* gaseous MnCp(CO)2(NH3)⁻, doublet, in loosely held pieces, anion of: amminedicarbonyl(cyclopentadienyl)manganese: ωB97X-D3(BJ) minimum Mn-C distance 1.758 angstrom, R_Mn–N 3.816 angstrom